Computed values

crystal & symmetry & case & theory & work function φ [eV] \\
\hline
Re3B4 & P63/mmc & (10-11) surface & PBEsol & 4.99 \\
Ni$_5$Sc$_6$ (0 0 1) & Immm & no spin & r2SCAN & 3.07 \\
Pt$_2$Zn (1 0 3) & I4/mmm & - & r2SCAN & 5.27 \\
half-Heusler GaLiSn (3 1 0) & - & - & r2SCAN & 3.70 \\
C$_2$HfTa$_2$ (01$\bar{1}$2) & P$\bar{3}$m1 & - & r2SCAN & 3.79 \\
GeTi (2 1 0) & Pnma & - & r2SCAN & 4.35 \\
TiVMoN3 & P21/m & (12-2) surface & r2SCAN & 3.64 \\
GeHf (1 1 1) & Cmcm & - & r2SCAN & 4.18 \\